formula	space group	functional	result
Th2(CN2)N2	P-3m1	DFT-r2SCAN	magnetic moment 0.00 μB per atom
IrLi<sub>2</sub>F	R-3m	DFT-r2SCAN	V/N 10.5 Å³/atom